2D heterostructure PtSeTe/Mo0.25W0.75Te2 | HSE06 with r2SCAN's spin-orbit shift | computed band gap E_g of Mo0.25W0.75Te2 1.22 eV | computed band gap E_g of PtSeTe 1.13 eV
PtSSe on SnSb2Te4 | HSE06 with r2SCAN's spin-orbit shift | computed band gap E_g of SnSb2Te4 0.585 eV | computed band gap E_g of PtSSe 2.11 eV